r²SCAN+rVV10 shifted to the HSE06 gap predicts that VRbP$_2$S$_7$ (C2, #5) has a refractive index along the c axis at 589 nm of 2.18, an index of refraction along b at a wavelength of 589 nm of 2.35 and a n(589 nm) for E ⊥ bc of 2.40. r²SCAN+rVV10 shifted to the HSE06 gap predicts that As$_2$Se$_2$S (P$\bar{1}$, #2) has a refractive index at 589 nm nearly normal to the ab plane of 2.81, a RI at 589 nm (along a) of 3.06 and a real part of the refractive index at 589 nm with the electric field 12° off the b axis of 3.41. In experiments on As2Se2S (amorphous), the refractive index is 2.7 (at 1550 nm). r²SCAN+U+rVV10 shifted to the HSE06 gap gives MnInBr2F (P4/mmm) an ordinary refractive index at 589 nm of 2.40 and a refractive index along the c axis at 589 nm of 2.51. r²SCAN shifted to the HSE06 gap predicts that CaRb$_2$P$_2$O$_6$ (R$\bar{3}$m, #166) has an ordinary refractive index at 589 nm of 1.67 and a refractive index along the c axis at 589 nm of 1.66. r²SCAN shifted to the HSE06 gap gives Ta$_2$LaO$_5$N (Pc, #7) a refractive index at 589 nm at 4° to the c axis of 2.28, an index of refraction along b at a wavelength of 589 nm of 2.32 and a refractive index at 589 nm nearly parallel to a* of 2.50. r²SCAN shifted to the HSE06 gap+SOC gives URb$_4$S$_5$ (I4/m, #87) an ordinary refractive index at 589 nm of 2.12 and a refractive index along the c axis at 589 nm of 3.11. r²SCAN shifted to the HSE06 gap gives Sr2CaBN3 (P4/mmm) an ordinary refractive index at 589 nm of 2.22 and a refractive index along the c axis at 589 nm of 2.81. r²SCAN+rVV10 shifted to the HSE06 gap gives Mg(IO$_3$)$_2$·4H$_2$O (P2$_1$/c, #14) an index of refraction along b at a wavelength of 589 nm of 1.73, a refractive index at 589 nm in a direction 14° from the a axis of 1.77 and a refractive index at 589 nm at 24° to the c axis of 1.85. r²SCAN+rVV10 shifted to the HSE06 gap predicts that C$_{20}$H$_{14}$F$_2$O$_3$ (P$\bar{1}$, #2) has a refractive index at 589 nm in a direction 35° from the a axis of 1.70, a real part of the refractive index at 589 nm with the electric field 28° off the b axis of 1.80 and a refractive index at 589 nm at 30° to the c axis of 2.02. r²SCAN+U shifted to the HSE06 gap predicts that SnCoK2O4 (No. 82) has an ordinary refractive index at 589 nm of 1.85 and a refractive index along the c axis at 589 nm of 1.82. r²SCAN+U shifted to the HSE06 gap predicts that Cr$_2$BiSrO$_6$ (P1, #1) has a refractive index at 589 nm in a direction 48° from the a axis of 2.69, a refractive index at 589 nm in a direction 42° from the a axis of 2.68 and a real part of the refractive index at 589 nm with the electric field 23° off the b axis of 3.05. r²SCAN shifted to the HSE06 gap predicts that Ba2NbSbO6 (Pmmn) has a RI at 589 nm (along a) of 2.23, an index of refraction along b at a wavelength of 589 nm of 2.32 and a refractive index along the c axis at 589 nm of 2.11.